Computed values

compound	system	functional	remark	result
clean Ge(001)-2×1, strained by −1.5% in its plane	reaction Ge2H6(g) → GeH3* + GeH3* (dissociative adsorption; the two halves go to facing atoms of two dimer rows) at whichever two nearby dimer atoms give the lowest path (bare Ge and bare Ge), 2.48 nm² cell	transition-state theory on HSE06-D3(BJ)//r²SCAN+rVV10	r2SCAN+rVV10 missed its lab check on barriers; a lower path may exist	base-10 logarithm of the per-site rate (s⁻¹, per free site) of barrier crossing from the gas at 1 Torr and 300 °C 2.6; base-10 logarithm of the per-site rate (s⁻¹, per free site) of barrier crossing from the gas at 1 Torr and 400 °C 2.4; base-10 logarithm of the per-site rate (s⁻¹, per free site) of barrier crossing from the gas at 1 Torr and 500 °C 2.3; log10 of the rate constant in s⁻¹ from the adsorbed state at 300 °C 7.3; log10 of the rate constant in s⁻¹ from the adsorbed state at 400 °C 8.0; log10 of the rate constant in s⁻¹ from the adsorbed state at 500 °C 8.6
otherwise bare Si(001)-2×1 surface with a full top layer of Ge atoms	reaction GeH4(g) → GeH3* + H* (dissociative adsorption) at the two atoms of one dimer (bare Ge and bare Ge), cell cross-section 2.36 nm² parallel to the surface	transition-state theory on RPBE//r²SCAN+rVV10	r2SCAN+rVV10 missed its lab check on barriers	base-10 logarithm of the per-site rate (s⁻¹, per free site) of barrier crossing from the gas at 1 Torr and 400 °C -2.9; base-10 logarithm of the per-site rate (s⁻¹, per free site) of barrier crossing from the gas at 1 Torr and 600 °C -1.4; base-10 logarithm of the per-site rate (s⁻¹, per free site) of barrier crossing from the gas at 1 Torr and 800 °C -0.5; base-10 logarithm of the per-site rate (s⁻¹, per free site) of barrier crossing from the gas at 1 Torr and 1000 °C 0.2
α-cristobalite SiO2(101) with 4.9 single Si-OH groups per nm²	reaction O-WF5* + GeH4 → O-WHF4* + GeH3F (ligand swap with a co-reactant; following O-H* + WF6 → O-WF5* + HF; the grafted W is bonded to one O of the surface), cell cross-section 1.63 nm² parallel to the surface	transition-state theory on HSE06-D3(BJ)//r²SCAN+rVV10	not checked against measurements; the products lie above the transition state	base-10 logarithm of the per-site rate (s⁻¹, per free site) of barrier crossing from the gas at 1 Torr and 100 °C -14.0; base-10 logarithm of the per-site rate (s⁻¹, per free site) of barrier crossing from the gas at 1 Torr and 200 °C -10.7; base-10 logarithm of the per-site rate (s⁻¹, per free site) of barrier crossing from the gas at 1 Torr and 300 °C -8.6; base-10 logarithm of the per-site rate (s⁻¹, per free site) of barrier crossing from the gas at 1 Torr and 400 °C -7.0; log10 of the rate constant in s⁻¹ from the adsorbed state at 100 °C -8.3; log10 of the rate constant in s⁻¹ from the adsorbed state at 200 °C -4.3
H-covered InP(001)-2×2	reaction In(CH3)3(g) + H* → In(CH3)2* + CH4(g) (exchange with a surface group; the molecule's C atom bonds to the surface group's H atom, and the rest of the molecule stays on the surface) at a surface P atom, one H per dimer, 1.39 nm² cell	transition-state theory on ωB97M-V//r²SCAN+rVV10	not checked against measurements	base-10 logarithm of the per-site rate (s⁻¹, per free site) of barrier crossing from the gas at 1 Torr and 400 °C -2.3; base-10 logarithm of the per-site rate (s⁻¹, per free site) of barrier crossing from the gas at 1 Torr and 550 °C -1.8; base-10 logarithm of the per-site rate (s⁻¹, per free site) of barrier crossing from the gas at 1 Torr and 700 °C -1.4; log10 of the rate constant in s⁻¹ from the adsorbed state at 400 °C 2.6; log10 of the rate constant in s⁻¹ from the adsorbed state at 550 °C 4.4; log10 of the rate constant in s⁻¹ from the adsorbed state at 700 °C 5.6
otherwise H-covered 4H-SiC(000-1) with bilayer steps	reaction SiCl4(g) → SiCl3* + Cl* (dissociative adsorption; SiCl3 goes to the C atom and Cl to the Si atom) at an atom of a step's edge and the lower terrace's nearest (bare Si and bare C), 2.62 nm² cell	transition-state theory on rev-vdW-DF2//r²SCAN+rVV10	r2SCAN+rVV10 missed its lab check on barriers	base-10 logarithm of the per-site rate (s⁻¹, per free site) of barrier crossing from the gas at 1 Torr and 1100 °C 1.0; base-10 logarithm of the per-site rate (s⁻¹, per free site) of barrier crossing from the gas at 1 Torr and 1350 °C 1.1; base-10 logarithm of the per-site rate (s⁻¹, per free site) of barrier crossing from the gas at 1 Torr and 1600 °C 1.2; log10 of the rate constant in s⁻¹ from the adsorbed state at 1100 °C 10.0
β-Si3N4(0001) with 6.0 NH2 and 6.0 NH per nm²	etch step (*N)2(*NH)SiH + HF(g) → (*N)2(*NH)SiF + H2(g) (HF replacing H), 1.50 nm² cell	transition-state theory on r²SCAN+rVV10	this method missed its lab check on barriers	log10 reaction rate (s⁻¹ per free site, from gas, 1 Torr, 25 °C) -13.1; log10 reaction rate (s⁻¹ per free site, from gas, 1 Torr, 250 °C) -6.3; log10 reaction rate (s⁻¹ per free site, from gas, 1 Torr, 600 °C) -2.5; log10 of the rate constant in s⁻¹ for reaction from the adsorbed state at 25 °C -12.8; log10 of the rate constant in s⁻¹ for reaction from the adsorbed state at 250 °C -1.8; log10 of the rate constant in s⁻¹ for reaction from the adsorbed state at 600 °C 4.1
Si(111), with one H on each top Si atom	etch step (*Si)GeCl3 + H2O(g) → *SiH + GeCl3(OH)(g) (H2O breaking the last Ge-Si back bond), 1.15 nm² cell	transition-state theory on HSE06-D3(BJ)//r²SCAN+rVV10	r2SCAN+rVV10 missed its lab check on barriers	log10 reaction rate (s⁻¹ per free site, from gas, 1 Torr, 25 °C) -35.1; log10 reaction rate (s⁻¹ per free site, from gas, 1 Torr, 250 °C) -18.9; log10 reaction rate (s⁻¹ per free site, from gas, 1 Torr, 600 °C) -10.1; log10 of the rate constant in s⁻¹ for reaction from the adsorbed state at 25 °C -29.6; log10 of the rate constant in s⁻¹ for reaction from the adsorbed state at 250 °C -12.2
hydroxylated rutile SnO2(110), with 4.7 terminal OH and 4.7 bridging OH per nm²	reaction O-Sn(NMe2)3* + H2O → O-Sn(NMe2)2(OH)* + HNMe2 (co-reactant's ligand exchange; following O-H* + Sn(NMe2)4 → O-Sn(NMe2)3* + HNMe2; the grafted Sn is bonded to one O and one OH of the surface), 1.29 nm² cell	transition-state theory on HSE06-D3(BJ)//r²SCAN+rVV10	r2SCAN+rVV10 missed its lab check on barriers; a barrierless path may exist; a lower path may exist; sensitive to the slab's thickness	base-10 logarithm of the per-site rate (s⁻¹, per free site) of barrier crossing from the gas at 1 Torr and 100 °C -1.9; base-10 logarithm of the per-site rate (s⁻¹, per free site) of barrier crossing from the gas at 1 Torr and 200 °C -1.1; base-10 logarithm of the per-site rate (s⁻¹, per free site) of barrier crossing from the gas at 1 Torr and 300 °C -0.6; base-10 logarithm of the per-site rate (s⁻¹, per free site) of barrier crossing from the gas at 1 Torr and 400 °C -0.2; log10 of the rate constant in s⁻¹ from the adsorbed state at 100 °C 0.6; log10 of the rate constant in s⁻¹ from the adsorbed state at 200 °C 3.2
α-Al2O3(0001), hydroxylated, 15.3 bridging OH groups/nm²	reaction O-H* + SiHCl3 → O-SiHCl2* + HCl (first ligand exchange), cell cross-section 1.37 nm² parallel to the surface	transition-state theory on rev-vdW-DF2//r²SCAN+rVV10	r2SCAN+rVV10 missed its lab check on barriers	base-10 logarithm of the per-site rate (s⁻¹, per free site) of barrier crossing from the gas at 1 Torr and 100 °C -1.7; base-10 logarithm of the per-site rate (s⁻¹, per free site) of barrier crossing from the gas at 1 Torr and 200 °C -1.2; base-10 logarithm of the per-site rate (s⁻¹, per free site) of barrier crossing from the gas at 1 Torr and 300 °C -0.8; base-10 logarithm of the per-site rate (s⁻¹, per free site) of barrier crossing from the gas at 1 Torr and 400 °C -0.6; log10 of the rate constant in s⁻¹ from the adsorbed state at 100 °C 4.8; log10 of the rate constant in s⁻¹ from the adsorbed state at 200 °C 6.3
fluorinated β-Ga2O3(010) with 11.6 F/nm²	ligand transfer F* + SiCl4 → Cl* + SiFCl3, which hands Cl to a top Ga atom (originally bonded to 3 F and 2 O; already with 2 Cl in place of as many F), simulation cell with a 1.37 nm² cross-section parallel to the surface	transition-state theory on r²SCAN+rVV10	this method missed its lab check on barriers; the surface is metastable, as it has a lower form	log10 of the rate per empty site in s⁻¹ for gas-phase reactant at 1 Torr crossing the barrier at 150 °C -18.1; log10 of the rate per empty site in s⁻¹ for gas-phase reactant at 1 Torr crossing the barrier at 250 °C -14.4; log10 of the rate per empty site in s⁻¹ for gas-phase reactant at 1 Torr crossing the barrier at 350 °C -11.9; log10 of the rate constant (s⁻¹) from the adsorbed state at 150 °C -14.1; log10 of the rate constant (s⁻¹) from the adsorbed state at 250 °C -9.0; log10 of the rate constant (s⁻¹) from the adsorbed state at 350 °C -5.6
ZnF2(110)	ligand transfer F* + SiCl4 → Cl* + SiFCl3, which hands Cl to a top Zn atom (originally bonded to 5 F), simulation cell with a 1.65 nm² cross-section parallel to the surface	transition-state theory on RPBE//r²SCAN+rVV10	r2SCAN+rVV10 missed its lab check on barriers	log10 of the rate per empty site in s⁻¹ for gas-phase reactant at 1 Torr crossing the barrier at 150 °C -12.3; log10 of the rate per empty site in s⁻¹ for gas-phase reactant at 1 Torr crossing the barrier at 250 °C -9.8; log10 of the rate per empty site in s⁻¹ for gas-phase reactant at 1 Torr crossing the barrier at 350 °C -8.0